First-principles data

formula	case	functional	remark	lower limit of log10 of the uptake rate on Ru(0001) over that on SiO2 (150 °C)	lower limit of log10 of the uptake rate on Ru(0001) over that on SiO2 (250 °C)	lower limit of log10 of the uptake rate on Ru(0001) over that on SiO2 (350 °C)	upper limit of log10 of the uptake rate on Ru(0001) over that on SiO2 (150 °C)	upper limit of log10 of the uptake rate on Ru(0001) over that on SiO2 (250 °C)	upper limit of log10 of the uptake rate on Ru(0001) over that on SiO2 (350 °C)
bare Ru(0001) versus amorphous SiO2 with 4.1 OH per nm²	initial uptake of RuO4 after the inhibitor trimethoxy(propyl)silane (100 Pa; a full layer wherever it stays), precursor at 10 Pa	transition-state theory on r²SCAN+rVV10 (no better than guessing on published processes)	this method missed its lab check on sticking probabilities; first steps on ideal surfaces, not a film's selectivity; one patch of a glass that a learned potential made; the limits are for a further step that takes 1 s or no time; the slab has a lower form; this approach missed its lab check on selectivity; uptake on Ru(0001) may be too high	11.3	10.0	9.1	23.4	22.0	21.1